Computed values

Crystal & Symmetry & System & Method & Result \\
\hline
D022 VAl3 & - & palladium-on-vanadium substitution (Pd_V), 1 in 9 & mBEEF & DOS near E_F (about ±0.4 eV) 0.233 states/eV per atom \\
CaF2-type PtAl2 & - & iridium-on-platinum substitution (IrPt), 1 in 8 & DFT (LDA) & DOS near E_F (about ±0.4 eV) 0.404 states/eV per atom \\
Hf3Zr9O4 & R32 & - & DFT-r2SCAN & DOS near E_F (about ±0.4 eV) 0.534 states/eV per atom \\
C3 Ge1 Si12 & P1 & neutral silicon vacancy (VSi) (site 6 of 12), 32-atom cell & DFT-HSE06 & DOS near E_F (about ±0.4 eV) 0.091 states/eV per atom \\
LaCo2 & P6/mmm & - & r2SCAN+SOC & DOS near E_F (about ±0.4 eV) 0.741 states/eV per atom; largest on-site spin moment 1.404 μ_B; largest orbital moment magnitude on any atom 0.052 μ_B \\
Ge1 Hf4 N2 P1 & P-6m2 & neutral oxygen in an interstitial position (O_i), 32-atom cell & DFT-r2SCAN & DOS near E_F (about ±0.4 eV) 0.295 states/eV per atom \\
Au1 Ca2 Pd1 & Cmmm & - & DFT-r2SCAN & DOS near E_F (about ±0.4 eV) 0.436 states/eV per atom; shear modulus (VRH average) 24.98 GPa; Hill-averaged Young's modulus 65.42 GPa; Poisson's ratio (Voigt–Reuss–Hill average) 0.309; longitudinal acoustic velocity (polycrystalline average) 3.578 km s⁻¹; transverse wave speed c_T in a polycrystalline solid 1.880 km s⁻¹ \\
Al4 Cu1 Ni3 & Im-3m & cadmium-on-aluminum substitution (CdAl), 1 in 16 & DFT-HSE06 & DOS near E_F (about ±0.4 eV) 0.270 states/eV per atom \\
Cu1 Sb2 Ti5 & I4/mcm & hafnium-on-titanium substitution (HfTi) (6-fold site), 10% Hf & r2SCAN-L & DOS near E_F (about ±0.4 eV) 1.142 states/eV per atom \\
Ni1 Si1 & Pmmn & carbon-on-silicon substitution (CSi), 1 in 16 & DFT-HSE06 & DOS near E_F (about ±0.4 eV) 0.205 states/eV per atom \\
Nb4MnFe3 & Im-3m & - & DFT-r2SCAN & DOS near E_F (about ±0.4 eV) 0.773 states/eV per atom; spin polarisation in the vicinity of the Fermi level 30.54 %; largest on-site spin moment 1.838 μ_B; ΔH_mix relative to NbMn (Pm-3m) and NbFe (Pm-3m) 10.03 meV per atom \\
CsCl-type LaAg & - & indium-on-silver substitution (InAg), 1 in 16 & optB88-vdW & DOS near E_F (about ±0.4 eV) 1.145 states/eV per atom \\